DFT results

We ran PET-OMAD-S (machine-learned potential) on monoclinic Ca2CN2Cl2 [No. 12] and found that its volume per atom is 18 A^3/atom.
We ran PET-OMat-S (machine-learned potential) on TiRu3Al2 [Cmmm] (remark: without LO-TO splitting) and found that its ω_max(Γ) is 327 cm^-1.
We ran r2SCAN on tetragonal AgCuIn [No. 107] (-3% biaxial strain in the (100) plane) (remark: without LO-TO splitting) and found that its ω_max(Γ) is 159 cm^-1.
When monoclinic ZnCd3SSeTe2 [No. 8] is calculated with r2SCAN, the formation enthalpy is -0.7 eV/atom.
We ran PET-OMAD-S (machine-learned potential) on hexagonal MoRu5 [No. 189] and found that its formation enthalpy is 0.0 eV/atom.
We ran vdW-DF-cx on tetragonal Sr2NbO4 [No. 139] and found that its electronic DOS in a window of about ±0.2 eV centered on the Fermi energy is 0.422 states/eV per atom.
When orthorhombic Sc3SiSe2 [No. 71] is calculated with r²SCAN+SOC, the electronic DOS in a window of about ±0.4 eV centered on the Fermi energy is 0.348 states/eV per atom.
We ran r2SCAN on BaZnIn3 [I-4m2] (remark: without LO-TO splitting) and found that its ω_max(Γ) is 150 cm^-1.
We ran HSE06 on BiAlF6 [R-3] (at 12 GPa) and found that its computed direct gap Eg,dir is 6.905 eV.
We ran HSE06 on MgCd2S3 [P-3m1] (+4.5% biaxial strain in the (0001) plane) and found that its computed E_gap is 1.7 eV.
When SnGe3O6 [R3] is calculated with optB88-vdW, the computed direct gap Eg,dir is 3.186 eV.
When Fe2P-type Pd2Ge is calculated with PBEsol, the lowest zone-center optical phonon frequency (negative if imaginary) is 61.52 cm^-1.